DFT results

compound  symmetry  method  remark  energy of mixing from Al6P5As and Al6P5Sb in the Pmm2 structure [meV/atom]
orthorhombic Al12P10SbAs  No. 38  r²SCAN+rVV10  doubtful: it includes the strain energy of another functional's geometry  1.852